Computed values

bare Ru(0001) versus amorphous HfO2 with 6.7 OH per nm², initial uptake of HfCl4 after the inhibitor iodoethane (100 Pa; a full layer wherever it stays), precursor at 10 Pa | transition-state theory on r2SCAN+rVV10 (no better than guessing on published processes) (remark: this method missed its lab check on sticking probabilities; first steps on ideal surfaces, not a film's selectivity; one patch of a glass that a learned potential made; the limits are for a further step that takes 1 s or no time; this approach missed its lab check on selectivity; uptake on HfO2 may be too high; uptake on Ru(0001) may be too high) | lower estimate of log10 of the relative uptake rate, Ru(0001) vs. HfO2, at T = 250 °C: -10.7 | lower estimate of log10 of the relative uptake rate, Ru(0001) vs. HfO2, at T = 350 °C: -11.1 | upper bound of log_10(r_Ru(0001)/r_HfO2), r = uptake rate, at 250 °C: -8.6 | upper bound of log_10(r_Ru(0001)/r_HfO2), r = uptake rate, at 350 °C: -7.3